DFT results

At the r²SCAN level, the (010) surface of Ag3ZnIn [P21/m] shows a surface energy of 0.79 J/m2.